Co₂MnSi (110) (Fm3̄m)/Ba₂MgWO₆ (110) (Fm3̄m) stack / r2SCAN+rVV10 (remark: this method failed a lab check: work of separation) / work of interfacial separation 1.20 J/m^2
VN (100) (Fm3̄m)/ScPtSb (100) (F4̄3m) stack / r2SCAN+rVV10 (remark: this method failed a lab check: work of separation) / work of interfacial separation 1.22 J/m^2
Ag (111)/Nb₂O₅ (100) stack / r2SCAN+rVV10 (remark: this method failed a lab check: a work of adhesion's change between two substrates) / work of separation (WoS) 0.660 J/m^2 / work of adhesion Wad (at most 2γ_metal) 0.657 J/m^2 / wetting angle 118 degrees
Ta (110) (Im3̄m)/HfB₁₂ (100) (Fm3̄m) stack, coincidence cell 2 / r2SCAN+rVV10 / work of interfacial separation 5.04 J/m^2 / minimum distance across the interface d_min 2.16 Å / contact potential 0.262 eV
KZnF₃ (110) (Pm3̄m)/MgGeAs₂ (110) (I4̄2d) stack / r2SCAN+rVV10 / work of interfacial separation 0.953 J/m^2 / minimum distance across the interface d_min 1.81 Å / interface dipole Δ -0.233 eV
YInO₃ (101̄0) (P6₃cm)/SrSe (100) (Fm3̄m) stack / r2SCAN+rVV10 / work of interfacial separation 1.57 J/m^2 / minimum distance across the interface d_min 2.45 Å / interface dipole Δ -0.120 eV
HfZrO₄ (101) (P1̄) [baddeleyite (-101)]/AlInN₂ (110) (Pmc2₁) [wurtzite (10-10)] stack / r2SCAN+rVV10 / work of interfacial separation 2.18 J/m^2 / minimum distance across the interface d_min 1.84 Å / interface dipole Δ -0.0800 eV
In₄Se₃ (100) (Pnnm)/PaOBr₃ (101̄) (C2/m) stack / r2SCAN+rVV10 / work of interfacial separation 0.251 J/m^2 / minimum distance across the interface d_min 2.79 Å / interface dipole Δ -0.924 eV
I4/mmm Dy2O2Te(103) on F-43m GaAs(110) / r2SCAN+rVV10 / work of interfacial separation 0.641 J/m^2 / minimum distance across the interface d_min 2.02 Å / interface dipole Δ -0.671 eV
MoB₂ (101̄4) (R3̄m)/Al (100) (Fm3̄m) stack / r2SCAN+rVV10 / work of interfacial separation 2.70 J/m^2 / minimum distance across the interface d_min 2.25 Å / contact potential 0.533 eV
LaCuO₃ (011̄2) (R3̄c)/TiSi (110) (Pnma) stack / r2SCAN+rVV10 / work of interfacial separation 6.67 J/m^2 / minimum distance across the interface d_min 1.63 Å / contact potential 1.99 eV
Pm-3m Ti3AlC(100) on Pnma CoB(110) / r2SCAN+rVV10 / work of interfacial separation 4.76 J/m^2 / minimum distance across the interface d_min 1.57 Å / contact potential -0.892 eV